First-principles data

1. reaction Rh(CH2CHCHCH2)(Cp)* → Rh(CH2CHCHCH2)* + (Cp)* on Rh(211) precovered with 7.9 NH per nm², simulation cell of 1.78 nm² in the surface plane: harmonic transition-state theory on RPBE//rev-vdW-DF2 (remark: may be too fast, as any rise to the separated fragments isn't counted) log10(reaction probability per collision from the gas) at 300 °C, site blocking by the layer ignored -26.1
2. amorphous gallium-zinc oxide (2:1 Ga:Zn), O atom (bonded to 2 Ga and 1 Zn; 3.56 Å from the defect) at an O vacancy with one H 2.6 Å away (charge -1; as H on metal; the missing O was bonded to 3 Ga; the metals nearest to the vacant site are Ga at 1.4 Å, Ga at 1.6 Å, Ga at 2.2 Å, Ga at 3.4 Å and Zn at 3.4 Å): LAK on r2SCAN geometries (remark: such values missed their lab check; a learned potential made the glass; metals trap two of the electrons) NQCC C_Q for ¹⁷O 4.55 MHz
3. initially bare MgO(100), then modified (O replaced by 2 F: 0.7 per nm²), recoil ejection of F from the surface, kick along the outward normal to the F atom, which has 2 F-Mg bonds to the surface and is outermost, 1.41 nm² cell at 0 K, one trajectory after a recoil of 7.186 eV: r2SCAN molecular dynamics potential energy gain after 6.42 fs 0.73 eV, potential energy gain after 13.35 fs 1.78 eV, potential energy gain after 19.68 fs 2.44 eV, potential energy gain after 27.95 fs 2.96 eV, potential energy gain after 35.35 fs 3.31 eV
4. ZnInGaO4 in R3m, Pt on Ga's site, ordered model, charge -1, Pt relaxed off the site: PBEsol (remark: its small supercell probably lowers the symmetry) distance r(Pt–O) to the 5th nearest O (counting atoms neighbouring Pt or its site before relaxation) 2.58 angstrom, k$_{stretch}$(Pt–O) for the 5th closest O to Pt among those adjacent to it or to its initial site 1.1 eV/Å²
5. amorphous Ga2O3, O atom (bonded to 3 Ga at 1.83 to 1.87 Å), defect-free, quenched sample 5: HSE06 on r2SCAN geometries (remark: such values missed their lab check; a learned potential made the glass) NQCC C_Q for ¹⁷O 6.57 MHz
6. β-Si$_3$N$_4$(0001) surface with 6.0 OH and 6.0 NH groups per nm², Ta atom (in C10H31N5Ta, which has no bond to the surface; bonded to 5 N) of reacted Ta(NMe2)5 (turned into C10H31N5Ta (with H from the slab, with no bond to the surface)), adsorbate coverage of 0.67 per nm²: r2SCAN ΔSCF on r2SCAN+rVV10 geometries (remark: not checked against measurements; the surface is metastable, as it has a lower form; other products may be lower; less sure for a transition metal in a compound) Ta 4f7/2 CLS relative to Ta with 5 N neighbors in gaseous Ta(N(CH3)2)5 1.59 eV, initial-state part of the Ta 4f7/2 shift (relative to Ta bonded to 5 N in gaseous Ta(NMe2)5) 2.18 eV, final-state (screening) part of the Ta 4f7/2 shift (relative to Ta bonded to 5 N in gaseous Ta(NMe2)5) -0.59 eV
7. rock salt Al0.75Sc0.25N with C on 2.08% of the anion sites and O on 2.08% of the anion sites, zero stress, one Al$_{36}$Sc$_{12}$CN$_{46}$O special quasirandom structure (SQS): r2SCAN (remark: the same calculation in r2SCAN+rVV10 missed its lab check) total energy difference with respect to the wurtzite phase 211.0 meV per formula unit
8. amorphous HfO$_2$ sandwiched between two Pt(111) electrodes, O atom (bonded to 3 Hf at 2.00 to 2.15 Å; 2.8 Å from the defect's centre; 3.1 Å into the amorphous HfO2 from the electrode's outer plane) at interstitial N (0.9 Å outside the electrode's outer plane) in a stack: LAK ΔSCF on r2SCAN geometries (remark: atoms' shifts narrowly missed their lab check; one small model of the interface; the stack has a lower, rebuilt form; the oxide's binding energies are probably too high) O 1s core-electron binding energy (CEBE) from the Fermi level, with one-line calibration to experiment 529.28 eV
9. a single Mo adatom on Al(111) with Mg in a quarter of its top layer: r2SCAN+rVV10 (remark: the adatom is metastable, as it's lower once it enters or rearranges the surface; functionals disagree on its spin; the added element's arrangement is assumed) energy change on exchange with a top-layer atom -2.443 eV
10. step CH$_3$CH$_2$OH* → CH$_3$CHOH* + H* on COD-precovered Ru(0001) (1.3 COD/nm²), 1.59 nm² cell, cod: 1,5-cyclooctadiene: optB88-vdW//rev-vdW-DF2 (remark: not checked against measurements) surface reaction energy ΔE, each adsorbate in its own cell -0.05 eV
11. cubic GaP, Ir$_{Ga}$ center, spin-polarized, total moment 3 μB at charge state -1 and 2 μB at charge state -2: HISS (remark: the spin is unsure; such values missed their lab check) energy released on relaxing charge state -1 from the equilibrium geometry of charge state -2 to its own 0.22 eV, S (q = -1, from the q = -2 geometry) 13, effective harmonic phonon energy of the q = -1 potential energy curve in the -1/-2 configuration coordinate diagram 15 meV, energy released on relaxing charge state -2 from the equilibrium geometry of charge state -1 to its own 0.21 eV, S (q = -2, from the q = -1 geometry) 13, effective harmonic phonon energy of the q = -2 potential energy curve in the -1/-2 configuration coordinate diagram 15 meV
12. a single Au adatom on Ir(111) under 3% of biaxial compression: r2SCAN+rVV10 (remark: not checked against measurements) adatom migration barrier for hopping in the most favorable direction 0.150 eV
13. CTa$_2$ in P$\bar{3}$m1, #164, Na$_{i}$ diffusion: PBEsol on r2SCAN geometries (remark: not checked against measurements) in-plane migration barrier, (001) plane 1.86 eV, upper bound on the migration barrier for three-dimensional diffusion 4.23 eV, transition-state solution energy of Na, highest saddle, vs. elemental bulk Na 10.19 eV
14. AlInS$_2$Se monolayer (α-In$_2$Se$_3$ type, S-Al-Se-In-S bottom to top), initialized polar with the tetrahedrally coordinated metal underneath the octahedrally coordinated one, then relaxed: PBEsol (remark: not checked against measurements; another form is lower than the polar one) lattice constant a 3.773 angstrom, vertical distance between the topmost and bottommost atoms 6.25 angstrom, z$_X$,mid − (z$_{M1}$ + z$_{M2}$)/2 0.265 angstrom, out-of-plane 2D polarization (positive upward) -14.89 pC/m, V(top vacuum) − V(bottom vacuum) -1.682 V
15. amorphous 2:3:1 indium-gallium-zinc oxide, O atom (bonded to 1 Ga and 3 Zn; 3.22 Å from the defect) at interstitial H (charge -1; as a hydroxyl; nearest metals Zn at 2.4 Å, Zn at 2.5 Å, In at 2.6 Å, Ga at 2.9 Å and Ga at 3.3 Å): LAK on r2SCAN geometries (remark: such values missed their lab check; a learned potential made the glass; metals trap two of the electrons, and in HSE06 such forms are almost never as stable as charge +1; includes a lasting rearrangement of the glass) NQCC C_Q for ¹⁷O 2.81 MHz
16. gaseous BCl2(hfac), name: dichloro(hexafluoroacetylacetonato)borane: r2SCAN-D4//ωB97X-D3(BJ) (remark: not checked against measurements) vertical ionisation energy (VIE) 10.24 eV, adiabatic ionization energy (AIE) 9.85 eV, vertical electron affinity 2.44 eV, adiabatic electron affinity 3.08 eV, negative-ion vertical detachment energy 3.46 eV
17. equilibrium [Pd(H$_2$O)$_4$]²⁺ + C$_{10}$H$_{12}$N$_2$O$_8$⁴⁻ ⇌ [Pd(C$_{10}$H$_{12}$N$_2$O$_8$)]²⁻ + 4 H$_2$O in aqueous solution, ligand, in any protonation state: ethylenediaminetetraacetate: PBE0-D3(BJ)/SMD//B3LYP-D4 with 12 explicit outer waters (remark: the same calculation in ωB97M-V/SMD missed its lab check; the method's mean absolute error on like measurements is 3.3 log units; a structure keeps a stray imaginary mode) log K for binding at 25 °C 36.7
18. C diffusion along the coincidence interface of Cu(001) with TiN(001), periodic interface cell with 13:9 surface cells, 33.7° between the lattices, TiN strain 1.5% × 1.5%: PBEsol (remark: the same calculation in r2SCAN missed its lab check; an idealized interface) E$_m$(C_i) along [110] 1.18 eV, E$_m$(C_i) along [$\bar{1}$10] 1.18 eV
19. hexagonal La2O3 in P-3m1, Hf on La's site next to a vacancy of O, charge -3, spin 1, on the O site with 4 La at a mean 2.39 Å, about Cs symmetry, nucleus: Hf with 3 O at 2.04 Å, part of the defect, 3.44 Å from the atom with the most spin: HSE06 (remark: hardly checked against measurements for such a metal; the ground state is unsure; the isotropic part lacks core polarization) hafnium-177 hyperfine interaction tensor eigenvalue closest to zero -74.7 MHz, ¹⁷⁷Hf A-tensor eigenvalue of intermediate magnitude -77.1 MHz, largest-magnitude principal value of the ¹⁷⁷Hf hyperfine tensor -85.9 MHz
20. CoAl(110) slab with one Nb atom substituted at the Co site 0.2 Å below its Al/Co-terminated surface: r2SCAN+rVV10 on rescaled rev-vdW-DF2 geometries (remark: the same calculation in rev-vdW-DF2 missed its lab check on pure metals; the slab may have a lower magnetic state) energy to replace one cobalt atom with niobium, using solid niobium and ferromagnetic solid cobalt as reservoirs 1.12 eV, energy change on moving the impurity to this site from an equivalent site 4.1 Å below the surface -1.92 eV
21. RhSi in Pnma, #62, Li dissolved, Δμ$_i$ ≤ 0 and vacancy E$_f$ ≥ 0 as the only bounds on the rich limits, no limits from other compounds: PBEsol on r2SCAN geometries (remark: not checked against measurements) activation energy for interstitial diffusion at equilibrium under Rh-rich conditions, referenced to the most stable site 2.33 eV, activation energy for interstitial diffusion at equilibrium under Si-rich conditions, referenced to the most stable site 2.46 eV
22. clean (111)-oriented Cu$_2$O surface, surface Cu atom (bonded to O, and to C of the adsorbate; 0.6 Å below the adsorbate-free surface's top heavy atom) beside reacted Hf(MeCp)2Me(OMe) (split into C13H17HfO (on O) and CH3 (on Cu)), adsorbate coverage of 0.81 per nm²: r2SCAN ΔSCF on r2SCAN+rVV10 geometries (remark: its lab check passed, but had no case like this; another termination may be more stable; the surface is metastable, as it has a lower form; includes a rearrangement of the slab; other products may be lower; less sure for a transition metal in a compound) Cu 2p3/2 binding energy shift relative to the substrate peak 0.06 eV, Cu 2p3/2 XPS shift due to initial-state effects, measured from the substrate's own peak -0.09 eV, relaxation contribution to the Cu 2p3/2 chemical shift with respect to the substrate peak 0.15 eV
23. a shorted capacitor of tetragonal (P42/nmc) Hf0.5Zr0.5O2 (100) between Ru(0001) electrodes, 8 cation planes thick, ordered alloy, clamped to the polar phase's lattice, pseudocubic indices, fourfold axis in the plane along the polar phase's long axis, hcp Ru strained to fit the film, abrupt single-domain model: RPBE on r2SCAN+rVV10 geometries (remark: not checked against measurements; the electrode is strained by up to 5.9%) total energy referenced to the corresponding polar-phase capacitor 79 meV per formula unit, contribution of both interfaces and the field to the energy difference from the polar capacitor 0.15 J/m²
24. amorphous indium-gallium oxide (1:1 In:Ga), O atom (bonded to 3 In; 2.88 Å from the defect) at an O vacancy holding two H (charge 0; as two H on metals; the missing O was bonded to 3 In and 1 Ga; nearest metals In at 1.9 Å, In at 2.1 Å, Ga at 2.4 Å, In at 2.5 Å and In at 3.9 Å): LAK on r2SCAN geometries (remark: such values missed their lab check; a learned potential made the glass) NQCC C_Q for ¹⁷O 4.41 MHz
25. Al(CH$_3$)$_2$Cl* → Al(CH$_3$)$_2$* + Cl* on Al-terminated RuAl(100) with 2.5 EtCp nm⁻² preadsorbed, simulation cell of 1.61 nm² in the surface plane: RPBE//rev-vdW-DF2 (remark: the saddle has no imaginary mode on a rigid slab; the layer rearranges into a higher form than its reference, and a lower one may exist; the search may have missed a lower arrangement of the layer; the clean surface's cell may differ in width; it binds differently on the clean surface; the top lies below the separated reactants or products) ΔE$_a$,app (covered − clean), with gas-phase reference states 1.34 eV
26. 2×1-reconstructed (100) face of germanium with each row consisting of identically oriented OH–Ge–Ge–H dimers, band of the Ge-O stretch of OH bonded to Ge (2 modes per cell) at the reacting site after the step O-H* + MoO2Cl2 → O-MoO2Cl* + HCl, lateral cell size 1.3 nm²: rev-vdW-DF2 (remark: the product may have lower forms) ω$_{harm}$ (intensity-weighted mean) 580 cm^-1
27. wurtzite OZn in P6$_3$mc, #186, Cr$_{Zn}$ center, orientation-averaged, defect charge +2, spin moment 2 μ$_B$, concentration 1·10²⁰ cm⁻³, neglecting scattering by free electrons and holes: HSE06 (partly with r2SCAN force constants) + T-matrix and Boltzmann transport (remark: the same calculation in r2SCAN missed its lab check on dopants that give free carriers; the defect's scattering is probably a little low; leaves out scattering by the defect's spin or reorientation) phonon thermal conductivity at room temperature with defect-induced force-constant changes but no mass difference 40.5 W/m·K
28. W(110), with half a layer of O in threefold hollows (2×1), reaction H2O → OH* + H* (dissociative adsorption), 1.13 nm² cell: r2SCAN+rVV10 (remark: this method missed its lab check on barriers) activation energy from the adsorbed state 0.42 eV, TS energy vs. separated reactants -0.32 eV, E$_a$,rev 0.16 eV
29. hydroxylated ($\bar{1}$11) surface of monoclinic ZrO$_2$ with 4.5 bridging OH groups per nm², surface Zr atom (bonded to 7 O; 1.6 Å below the adsorbate-free surface's top heavy atom) beside intact adsorbed acetone, adsorbate coverage of 0.75 per nm²: r2SCAN+rVV10 (remark: a bond of the surface opens) Zr-O bond length (min) 2.04 angstrom, length of the longest zirconium–oxygen bond 2.37 angstrom
30. Si–H cleavage of SiH(OH)$_2$-H by F⁻ (in water), 3 additional explicit water molecules, 1 M etchant, associative mechanism: LC-ωPBE-D3(BJ)/SMD//B3LYP-D4 (remark: this method missed its lab check) activation free energy at 25 °C (largest rise from the reactants or any earlier minimum) 85.4 kJ/mol, log10 of the Eyring rate constant per bond (s⁻¹) at 25 °C and 1 M etchant -2.2
31. diamond cubic Si in Fd-3m, Au on Si's site next to interstitial Cr, charge 0, spin 3/2, about C3v symmetry, nucleus: Si with 4 Si at 2.32 to 2.36 Å, 6.0 Å from the atom with the most spin, mean of 3 alike: r2SCAN on HSE06 geometries (remark: may be spin-contaminated; sensitive to the k-mesh; the isotropic part lacks core polarization) isotropic ²⁹Si hyperfine parameter A$_{iso}$ 3.79 MHz, b(²⁹Si) (A∥ = a + 2b) 0.73 MHz
32. HI* on Al-terminated Ni$_2$Al$_3$(10$\bar{1}$1): r2SCAN+rVV10//rev-vdW-DF2 (remark: the same calculation in rev-vdW-DF2 missed its lab check on binding energies; some starts fell apart, so it may be short-lived) adsorption free energy in the harmonic approximation at 200 °C and 10 Pa 0.63 eV, adsorption free energy in the harmonic approximation at 300 °C and 10 Pa 0.85 eV, adsorption free energy in the harmonic approximation at 400 °C and 10 Pa 1.05 eV